Simulation summary

| Formula | Symmetry | Case | Functional | Average electron effective mass [m0] |
|---|---|---|---|---|
| anatase-type ZrO2 | - | - | r²SCAN | 0.65 |
| ZnCdCl2Br2 | Cm | +3% biaxial strain in the (100) plane | PBE+D3(BJ) | 0.31 |
| ZrCdO3 | R3c | - | GGA-PBEsol | 0.41 |
| AlScYN3 | P3m1 | - | GGA-PBE | 0.29 |
| HfSiO4 | F-43m | - | GGA-PBE | 0.65 |
| wurtzite BN | - | - | r²SCAN | 0.41 |
| Al2ScBN4 | P3m1 | - | GGA-PBEsol | 0.78 |
| ZrSnSr2O6 | Fm-3m | - | WC | 0.38 |